| Crystal | Symmetry | System | Method | Remark | Result |
|---|---|---|---|---|---|
| gaseous NbBr4 | - | name: niobium tetrabromide | binary-encounter-Bethe (BEB) theory on Hartree-Fock orbitals with an ωB97M-V threshold | not checked against measurements; its ionization threshold is unsure; Hartree-Fock's electronic state may differ from DFT's | peak electron-impact TICS 18.9 Å²; electron energy at the peak of the ionisation cross section 65 eV |
| amorphous HfO$_2$ with 6.7 OH per 100 Å² of surface | - | reaction O-H* + HfI4 → O-HfI3* + HI at a full inhibitor layer of ethanol (bound by EtOH + OH* → C2H5O* + H2O; 5.9 per nm²), less one molecule per cell,, at a gas pressure of 10 Pa, in a 1.19 nm² simulation cell | transition-state theory on rev-vdW-DF2//r2SCAN+rVV10 | not checked against measurements; a lower path may exist; an unconfirmed saddle; one patch of a glass that a learned potential made; with estimated vibrations | log10[k(250 °C)/s⁻¹] for the adsorbed precursor state reacting -1.6 |
| Hf$_{0.5}$Zr$_{0.5}$O$_2$:Gd (Pca2₁, 6.25% cation-site substitution, 1.56% of O sites vacant for charge balance) | - | (001) film, +3% epitaxial strain, one Hf$_{15}$Zr$_{15}$Gd$_2$O$_{63}$ SQS supercell | r2SCAN+rVV10 | not checked against measurements | lattice constant a 5.427 Å; cell length b 5.210 Å; c 5.012 Å |
| clean (111) surface of copper | - | reaction HfCp(NMe2)3 → C11H22HfN3* + H* (by C-H scission; HfCp(NMe2)3 = (cyclopentadienyl)tris(dimethylamido)hafnium) at a full inhibitor layer of iodoethane (bound by EtI → C2H5* + I*; 2.7 per nm²), at a gas pressure of 10 Pa, in a 1.48 nm² simulation cell | transition-state theory on rev-vdW-DF2//r2SCAN+rVV10 | not checked against measurements; a product has no bond to the surface, and might desorb; an unconfirmed saddle; assumes that the H is carried off; the inhibitors move aside, over an unknown barrier; with estimated vibrations | log10(r$_{net}$ / s⁻¹) per site at 150 °C, competing reactions neglected -4.0; log10(r$_{net}$ / s⁻¹) per site at 250 °C, competing reactions neglected -3.7; log10(r$_{net}$ / s⁻¹) per site at 350 °C, competing reactions neglected -3.5 |
| the gas-phase dissociative ionization e⁻ + ZrMeF → ZrMe⁺ + F + 2 e⁻ | - | - | ωB97M-V//ωB97X-D3(BJ) | not checked against measurements; a ground state's spin is unsure | thermochemical threshold E$_{th}$(0 K) 12.85 eV |
| a-InGaZnO (In:Ga:Zn = 2:3:1) | - | O vacancy holding one H (charge 0; as H on metal; the missing O was bonded to 1 In and 2 Ga; nearest metals Ga at 1.9 Å, In at 1.9 Å, Ga at 2.1 Å, Ga at 3.1 Å and Ga at 3.6 Å) | hybrid DFT (HSE06) | not checked against measurements; a learned potential made the glass | energy measured from the midpoint of the two neighbouring charge states' energies (never thermodynamically stable if positive) 1.01 eV |
| zincblende ZnTe | - | O at the Te position (OTe) | DD-RSH-CAM | - | nearest-neighbour O–Zn distance, charge state 0 1.95 Å; O displacement from the ideal lattice site, charge state 0 0.46 Å; nearest-neighbour O–Zn distance, charge state -1 2.04 Å; O displacement from the ideal lattice site, charge state -1 0.06 Å; nearest-neighbour O–Zn distance, charge state -2 1.89 Å; O displacement from the ideal lattice site, charge state -2 0.96 Å |
| individual Ti atom on the (110) surface of Mo | - | - | r2SCAN+rVV10 | this method missed its lab check on barriers | E$_a$ for hopping along the fast-diffusion direction 0.369 eV |
| gas-phase reaction MoOCl4 + Si(OH)(OSiH3)3 → MoO(OH)Cl3 + SiCl(OSiH3)3 | - | second reactant: a molecular model of a lone silanol; surface modeled: silica | ωB97X-D3(BJ) | - | singlet TS entropy relative to isolated reactants (T = 298 K, p = 1 bar) -231.1 J/(mol K); ZPE correction to the singlet barrier height measured from the isolated reactants 6.3 kJ/mol |
| V_O near the SiO$_2$/Si(001) interface | - | 0.0 Å into the Si from interface 1, total charge 0, reaction: Si-Si + H2O → Si-OH + H-Si | r2SCAN + transition-state theory with a kT/h prefactor | one path at one site in one model; may include a change elsewhere in the stack; an end point may not be fully relaxed; not checked against measurements | log10 k$_f$ (k$_f$ in s⁻¹, ZPE-corrected) at 125 °C -12.7; log10 k$_f$ (k$_f$ in s⁻¹, ZPE-corrected) at 400 °C -2.0; log10(k$_{rev}$/s⁻¹) with zero-point energy correction at 125 °C -16.0; log10(k$_{rev}$/s⁻¹) with zero-point energy correction at 400 °C -4.0 |
| alpha-Al$_2$O$_3$ | - | defect pair of the H interstitial and C at the O position (H$_{\mathrm{i}}$–C$_{\mathrm{O}}$), C1 geometry, q = -1 | DFT (r2SCAN) | - | C-H bond distance at the defect site 1.080 Å; net μ$_{spin}$ 0 μ_B |
| amorphous In-Ga-Zn oxide (In:Ga:Zn = 1:2:1) | - | O atom (bonded to 1 In, 1 Ga and 1 Zn; to 1 In, 2 Ga and 1 Zn without the defect; 2.09 Å from the defect) at interstitial H (charge +1; as a hydroxyl; nearest metals Zn at 2.4 Å, In at 2.6 Å, In at 2.6 Å, Ga at 2.9 Å and Ga at 3.0 Å) | HSE06 on r2SCAN geometries | such values missed their lab check; a learned potential made the glass | C_Q (e²qQ/h) of ¹⁷O 4.61 MHz |
| amorphous Ga-Zn oxide (Ga:Zn = 2:1) | - | Ga atom (bonded to 4 O; 4.00 Å from the defect) at an O vacancy holding two H (charge 0; as two H on metals; the missing O was bonded to 3 Ga; nearest metals Ga at 1.6 Å, Ga at 2.2 Å, Ga at 3.1 Å, Zn at 3.2 Å and Ga at 3.3 Å) | HSE06 on r2SCAN geometries | such values missed their lab check; a learned potential made the glass | NQCC C_Q for Ga-71 -15.7 MHz |
| polar dissociation of an isolated HfOF molecule to HfF⁺ and O⁻ by electron impact | - | - | ωB97M-V//ωB97X-D3(BJ) | not checked against measurements; spin-contaminated | thermochemical threshold E$_{th}$(0 K) 12.73 eV |
| gas-phase dissociative ionization e⁻ + Ti(SiMe3)Cl3 → Ti(SiMe3)Cl2 + Cl⁺ + 2 e⁻ | - | - | PBE0-D3(BJ)//ωB97X-D3(BJ) | not checked against measurements | thermochemical threshold E$_{th}$(0 K) 17.42 eV |
| thermal Ru ALD on Ru(0001) using (ethylbenzene)(1,3-butadiene)Ru(0) and N$_2$O | - | doses: 10 Pa for 2 s then 100 Pa for 10 s, with 5 s purges, PhEt: ethylbenzene | a mean-field microkinetic model on RPBE//rev-vdW-DF2 (worse than guessing on published processes) | this model missed its lab check; the precursor already loosens a ligand as it lands; the model has no sink for the precursor's carbon, so any that stays limits growth; no sign that the precursor is stable | top of the ALD temperature window over a 50 to 400 °C sweep 400 °C |
| heterostructure of SiO$_2$ on 4H-SiC with (11-20) substrate orientation | - | O atom (bonded to 2 Si at 1.63 to 1.64 Å with an angle of 138°; 2.7 Å from the defect's centre; 3.7 Å into the amorphous SiO2 from the interface) at interstitial C (charge 0; 4.7 Å into the amorphous SiO2 from the interface) in a stack | HSE06 ΔSCF | atoms' shifts narrowly missed their lab check; one small model of the interface | O 1s BE shift (reference: mean peak position inside the amorphous SiO$_2$, defect absent) -0.06 eV |
| rutile-structured TiO$_2$ | - | P42/mnm phase, (001) film, biaxial strain of -3% | r2SCAN+rVV10 | not checked against measurements | average distance from Ti to its bonded neighbors 1.935 Å; shortest Ti–ligand distance 1.912 Å; ECoN(Ti) 6; maximum titanium offset with respect to its site in the ideal structure 0.00 Å; maximum oxygen offset with respect to its site in the ideal structure 0.01 Å |
| the aqueous cleavage of the Ga-O bond of [Ga(OH)3-OSi(OH)3]⁻ (a cluster model of a silicate of Ga) by HF with H3O⁺ | - | 3 further explicit waters, etchant at 1 mol/L, its parts already together, a path on which the metal first binds the new group | ωB97M-V/C-PCM//B3LYP-D4 | this method missed its lab check; the metal has fewer neighbors than in many solids, so may react far more easily than its film; the metal may hold too few waters; ωB97M-V's barriers on metals are below measured ones; forms with a further bridge, which can be much lower, were left out | Gibbs free energy of activation ΔG‡ at 25 °C for the greatest climb from the reactants or any previously reached minimum 32.1 kJ/mol; log10 of the per-bond transition state theory rate in s⁻¹ at 25 °C with 1 M preformed etchant complex 7.2 |
| gas-phase reaction Cr(CO)5(N2) → Cr(CO)4(N2) + CO | - | - | ωB97M(2)//PBE0-D3(BJ) | this method missed its lab check | ΔH$_{diss}$(298 K) of the bond 176.8 kJ/mol |
| gaseous GaH(NMe2)2⁻ | - | doublet, anion of: bis(dimethylamido)hydridogallium | ωB97X-D3(BJ) | the ion is at best metastable | Ga(center)–H(ligand) distance 1.635 Å; length of the shortest bond between central Ga and ligand N 1.927 Å; largest Ga–N separation between centre and ligand 1.941 Å; H-Ga-N bond angle (min.) 107 deg; widest angle at gallium between Ga–H and Ga–N bonds 113 deg; N-Ga-N bond angle 103 deg |
| wet-etch step in which HF(aq) and H$_3$O⁺(aq) together cleave the B-O bond of B(OH)F-OSi(OH)$_3$ (model cluster for borosilicate glass) | - | 3 extra explicit H2O, [preassociated etchant] = 1 M, associative mechanism | r2SCAN-D4/SMD//B3LYP-D4 | this method missed its lab check; rough, as its top isn't a saddle | Δ‡G at 25 °C (greatest increase from the reactants or any preceding local minimum, counting those off the path) 45.6 kJ/mol; log10 of the per-bond transition state theory rate in s⁻¹ at 25 °C with 1 M preformed etchant complex 4.8 |
| wurtzite AlN | #186 | defect pair of a vacancy on the N sublattice and Zn at the Al position (VN–ZnAl), minimum-energy configuration at every charge state | hybrid DFT (HSE06) | not checked against measurements | formation energy relative to the unstrained crystal at -1.5% hydrostatic volume strain, charge +2, Fermi energy at the valence band edge 204 meV; formation energy relative to the unstrained crystal at +1.5% hydrostatic volume strain, charge +2, Fermi energy at the valence band edge -207 meV; ΔE$_{form}$ (-2% biaxial strain, (001) plane, q = +2, E$_F$ at VBM) 64 meV; ΔE$_{form}$ (+2% biaxial strain, (001) plane, q = +2, E$_F$ at VBM) -147 meV; E$_{form}$(ε = -1%) − E$_{form}$(ε = 0), uniaxial σ ∥ [100], q = +2, E$_F$ = E$_V$, lowest-energy orientation -2 meV; E$_{form}$(ε = +1%) − E$_{form}$(ε = 0), uniaxial σ ∥ [100], q = +2, E$_F$ = E$_V$, lowest-energy orientation -34 meV |
| Si-O bond breaking by HCl in the water-solvated Si(CH$_3$)(OH)$_2$-OSiH$_3$ cluster model of a low-permittivity organosilicate | - | 3 extra explicit H2O, [preassociated etchant] = 1 M, associative mechanism | ωB97M-V/C-PCM//B3LYP-D4 | this method missed its lab check; the change with temperature is unreliable | log10 of the per-bond transition state theory rate in s⁻¹ at 80 °C with 1 M preformed etchant complex -0.6 |
| molybdenite (MoS$_2$) | #194 | As at the S position (AsS) | r2SCAN+rVV10 with HSE06 band edges + a hydrogenic model with r2SCAN's band mass | this method missed its lab check | (0/1-) charge transition level above the VBM 0.09 eV; (0/1-) charge transition level below the CBM 1.39 eV |
| the reaction CH3CH(CH3)CH3* → CH3C(CH3)CH3* + H* on Mo/N-terminated β-Mo2N(001) | - | - | RPBE//rev-vdW-DF2 | the reactant is unbound in this method, so this means little | activation energy (E$_a$) relative to the adsorbed reactant state 1.21 eV |
| HfZrO4 | Pc | Al on Hf's site next to a vacancy of O, polar orthorhombic phase, Hf and Zr in alternate (001) planes, charge -1, on the O site with 2 Hf at 2.13 to 2.25 Å and 2 Zr at 2.13 to 2.26 Å | DFT (r2SCAN) | such values missed their lab check, which had only other elements; the frozen core may make Hf's shifts 10 to 20% too large | Hf 4f E$_B$(defective) − E$_B$(pristine) in the initial-state picture for an atom 2.7 Å from the defect centre -0.69 eV |
| amorphous In-Ga-O with In:Ga = 3:1 | - | O atom (bonded to 2 In and 2 Ga; 3.83 Å from the defect) at an O vacancy (charge 0; the missing O was bonded to 1 In and 2 Ga; nearest metals Ga at 2.0 Å, In at 2.0 Å, Ga at 2.7 Å, Ga at 3.2 Å and In at 3.5 Å) | HSE06 on r2SCAN geometries | such values missed their lab check; a learned potential made the glass | C_Q (e²qQ/h) of ¹⁷O -1.91 MHz |
| Si | Fd-3m | Ge on Si's site at the coherent twin boundary on (111), charge 0, relative to its site in the bulk | HSE06 on r2SCAN geometries (VASP) | not checked against measurements | E$_{seg}$ (hexagonal stacking, 1.2 Å from the fault midplane) -0.013 eV; E$_{seg}$ (cubic stacking, 2.0 Å from the fault midplane) 0.004 eV |
| gaseous RuH(CO)2⁻ | - | singlet, anion of: dicarbonylhydridoruthenium | ωB97X-D3(BJ) | - | Ru partial atomic charge (Hirshfeld) -0.07 e; H partial atomic charge (Hirshfeld) -0.28 e; least positive Hirshfeld partial charge among the CO ligands -0.34 e; most positive carbonyl ligand charge (Hirshfeld) -0.31 e |
| model Ru native oxide: disordered RuO$_2$ overlayer on Ru(0001), 3.8 OH per nm² | - | tetrakis(dimethylamido)hafnium adsorbed on a full inhibitor layer of aniline (bound by aniline + OH* → C6H6N* + H2O; 3.8 per nm²), less one molecule per cell,, at a gas pressure of 10 Pa, in a 1.57 nm² simulation cell | transition-state theory on optB88-vdW//r2SCAN+rVV10 | not checked against measurements; its electronic state is in doubt; one patch of a glass that a learned potential made; with estimated vibrations | lg θ$_{eq}$ for molecular adsorption at 250 °C, with no reactions considered -3.8 |
| ZrO$_2$:Mg (Pca2₁, 3.12% cation-site substitution, 1.56% of O sites vacant for charge balance) | - | -2% biaxial strain relative to the polar phase's (001) plane, lowest-energy orientation for this phase, one Zr$_{31}$MgO$_{63}$ SQS cell | r2SCAN+rVV10 | not checked against measurements | energy relative to the polar orthorhombic Pca2_1 film -24.5 meV per formula unit |